compound  symmetry  case  method  remark  result
amorphous InGaZnO4 generated with a cooling rate of 270 K/ps  -  O atom (of a hydroxyl; neighbours Ga at 1.96 Å (which has 5 O), Ga at 1.99 Å (5 O); H at 0.982 Å; 0.98 Å from the defect) at interstitial H (charge -1; as a hydroxyl; nearest metals Ga at 2.6 Å, Zn at 2.6 Å, Ga at 2.7 Å, Zn at 2.7 Å and In at 3.0 Å)  HSE06 ΔSCF on r²SCAN geometries  a learned potential made the glass; it may ionize in a larger cell; metals trap two of the electrons, and in HSE06 such forms are almost never as stable as charge +1; includes a lasting rearrangement of the glass; without the cell's charged background, about 0.2 eV higher per unit of positive charge  oxygen 1s core-level binding energy minus its mean value in the film without defects 0.92 eV
dissociative ionization of gaseous TaO2Cl into TaO2 + Cl⁺ + 2 e⁻ by electron impact  -  -  PBE0-D3(BJ)//ωB97X-D3(BJ)  not checked against measurements  thermochemical threshold at 0 K 17.48 eV
reaction Ni(iPr-dad)2(g) + SiH4(g) → NiSi(s) + 10/3 CH3CHCH2(g) + 2 CH3CN(g) + 2 HCN(g) + 4 H2(g)  -  iPr-dad: 1,4-diisopropyl-1,4-diazabutadiene  rev-vdW-DF2  this method missed its lab check, putting depositions too far uphill  reaction energy (electronic) 5.71 eV; Gibbs free energy change at 200 °C for gaseous reactants and products each at 1 bar -2.51 eV; Gibbs free energy change at 300 °C for gaseous reactants and products each at 1 bar -4.00 eV; Gibbs free energy change at 400 °C for gaseous reactants and products each at 1 bar -5.49 eV
gaseous Ge(dmamp)⁻  -  triplet, rearranged, anion of: (1-dimethylamino-2-methyl-2-propoxo)germanium  B2GP-PLYP-D3(BJ)//ωB97X-D3(BJ)  -  ΔE_elec(singlet − triplet) 0.44 eV
SiMe2(NMe2)2 adsorbed on bare anatase TiO2(101)  -  coverage 0.86 per nm², intact  r²SCAN+rVV10  -  shortest interfacial N-Ti bond, adsorbate N to substrate Ti 2.42 Å; largest Δd(Si-N) on adsorption 0.095 Å; largest Δd(C-N) on adsorption 0.045 Å; largest Δd(Si-C) on adsorption -0.016 Å
an SnS-type monolayer of SnTe  -  at -1% biaxial strain, relaxed from a polar start  r²SCAN+rVV10  not checked against measurements  d_min(Sn–Te) for Sn with CN = 5 2.90 Å; longest Sn–Te bond distance at the 5-coordinate Sn site 3.31 Å
imidazole adsorbed on hydroxylated monoclinic HfO2(-111), with 2.3 terminal OH and 2.3 bridging OH per nm²  -  coverage 0.76 per nm², intact  ωB97M-V//r²SCAN+rVV10  not checked against measurements  adsorption energy, negative when adsorption is favourable -1.71 eV
amorphous In-Ga-Zn oxide (In:Ga:Zn = 3:1:1)  -  O atom (bonded to 2 In and 1 Ga; 3.73 Å from the defect) at an O vacancy holding two H (charge +2; as one H on metal and a hydroxyl; the missing O was bonded to 2 In and 2 Zn; nearest metals In at 2.0 Å, Zn at 2.2 Å, In at 2.4 Å, Zn at 2.7 Å and Zn at 3.1 Å)  HSE06 on r²SCAN geometries  such values missed their lab check; a learned potential made the glass  nuclear quadrupole coupling constant C_Q of ¹⁷O 6.22 MHz
the gas-phase dissociation TaCl3(NEtMe)⁺ → TaCl3⁺ + NEtMe  -  -  ωB97M-V//ωB97X-D3(BJ)  not checked against measurements  ΔE of dissociation at 0 K 4.98 eV
amorphous In-Ga-Zn oxide (In:Ga:Zn = 1:3:2)  -  O atom (bonded to 2 Ga and 1 Zn; 2.71 Å from the defect) at an O vacancy holding two H (charge +2; as one H on metal and a hydroxyl; the missing O was bonded to 2 Ga and 1 Zn; nearest metals Ga at 1.7 Å, Zn at 1.9 Å, Ga at 2.5 Å, Ga at 3.1 Å and In at 3.5 Å)  HSE06 on r²SCAN geometries  such values missed their lab check; a learned potential made the glass  nuclear quadrupole coupling constant C_Q of ¹⁷O 5.01 MHz
CH3CC adsorbed on the Mo (110) facet  -  -  rev-vdW-DF2  -  net QTAIM charge on the adsorbate -1.27 e; ΔΦ_ads at an area of 1.12 nm² per adsorbate -0.24 eV; largest harmonic frequency of the adsorbed species 2991 cm-1
wurtzite AlN  P63mc  interstitial H next to interstitial N, in its lowest form at each charge  HSE06  not checked against measurements  relaxation volume in charge state +1 with the Fermi level at the valence band maximum 12.9 Å^3; Ω_rel for q = +1 with EF at the conduction-band minimum 19.9 Å^3; biaxial strain coefficient of the formation energy ((001) plane, tensile strain positive) in charge state +1, Fermi energy at the valence-band maximum -165 meV/%; dE_f/dε for uniaxial stress ∥ [100] (ε > 0 in tension, q = +1, EF = E_VBM, min. over orientations) -94 meV/%; max ∂E_form/∂ε for [100] uniaxial stress, tension positive, maximum taken over orientations, charge state q = +1, εF = VBM -2 meV/%